DFT results

Task: estimate the DFT (r2SCAN) result for hexagonal TaSi<sub>2</sub>(11-22).
Answer: work function φ 4.56 eV
Measurements on TaSi2 (P6222) find a work function of 4.71 eV (298 K).

Task: estimate the phonons alone in r2SCAN, at 300 K result for ZnPr<sub>2</sub>Sb<sub>4</sub> in P-4m2.
Answer: electron MFP at 300 K from r²SCAN 6.7 nm

Q: What does Boltzmann equation in PET-OMat, on a structure that the potential relaxed and DFT didn't give for WLaN<sub>3</sub> in R3c (temperature: 300)?
A: The coherence (tunnelling) conductivity normalised to total κ<sub>L</sub> at 300 K (BTE, MLIP force constants) is 11.00 %, the relative weight of the four-phonon channel in the scattering of phonons that carry heat, from MLIP-based Boltzmann transport at 300 K is 11.0 %, the phonon mean free path at 50% cumulative lattice thermal conductivity at 300 K (BTE, machine-learning potential) is 5.0 nm, the BTE-calculated a-axis lattice thermal conductivity κ<sub>L</sub> at T = 300 K using a machine learning potential (MLP) is 4.76 W/(m·K), the lattice thermal conductivity κ<sub>b</sub> at 300 K from BTE calculations with an ML potential is 4.76 W/(m·K) and the lattice thermal conductivity along [001] at 300 K obtained by solving the BTE with MLIP force constants is 4.86 W/(m·K).

Q: What does G0W0 from r2SCAN (with r2SCAN's spin-orbit coupling added) give for SnZr<sub>3</sub>O<sub>8</sub> in P-43m?
A: The calculated G0W0+SOC direct band gap is 6.12 eV and the calculated direct QP gap minus fundamental QP gap (G_0W_0, SOC included) is 0.05 eV.

Q: What does G0W0 from r2SCAN give for Sc<sub>2</sub>SiSe in Cmcm?
A: The τ<sub>e</sub> at 2 eV (G₀W₀) is 3.1 fs, the λ<sub>IMFP</sub> of electrons at an energy of 2 eV (G0W0) is 0.7 nm, the λ<sub>IMFP</sub> of electrons at an energy of 5 eV (G0W0) is 0.4 nm, the hot-hole lifetime at 2 eV (G0W0) is 6.8 fs and the hot-hole inelastic mean free path λ<sub>h</sub> at 2 eV from one-shot GW is 2.68 nm.

Task: estimate the DFT (r2SCAN) result for Ba<sub>5</sub>GeBr<sub>5</sub>(001) in C2/m.
Answer: work function φ 2.14 eV

Q: What does r2SCAN, at 300 K with vibrations give for ReMnBa<sub>2</sub>O<sub>6</sub> in Fm-3m?
A: The equilibrium volume at 300 K (r2SCAN + phonons) is 13.77 Å3/atom.

Q: What does a thermal average over PBEsol's bands (fitted to HSE06's) give for ordered CdSn<sub>0.5</sub>Ge<sub>0.5</sub>P<sub>2</sub> in I-4?
A: The electron conductivity effective mass is 0.11 mₑ.

Q: What does r2SCAN+rVV10 give for Hg5Ga2S8 in I-4m2?
A: The formation energy is -0.41 eV/atom.

Task: estimate the DFT (r2SCAN) result for ordered Cd<sub>0.8</sub>Zn<sub>0.2</sub>S in Cmc2<sub>1</sub>.
Answer: K<sub>0</sub> 63 GPa

Q: What does DFT (r2SCAN) give for GaZnLi<sub>4</sub> in Cmcm?
A: The mean atomic volume is 15.0 Å3/atom.

Task: estimate the DFT (r2SCAN) result for Al<sub>2</sub>GaN<sub>3</sub> in Cm.
Answer: net magnetization 0.00 μ_B/atom